Simulation summary

Task: estimate the Boltzmann equation in r²SCAN result for SrAl2Se4 (space group I422) (temperature: 300).
Answer: BTE-calculated mean phonon thermal conductivity κ$_{ph}$ at room temperature using the r²SCAN functional 2.17 W/m-K, smallest principal value of the lattice thermal conductivity tensor at room temperature calculated with the r²SCAN functional 1.16 W/m-K, r2SCAN anisotropy ratio (max/min) of the lattice thermal conductivity κ$_{L}$ at room temperature 3.6, mean fractional phonon linewidth ⟨Γ/ω⟩ at room temperature from r²SCAN 1.7 % and coherence fraction κ$_{C}$/(κ$_{P}$ + κ$_{C}$) at room temperature from r2SCAN BTE calculations 5 %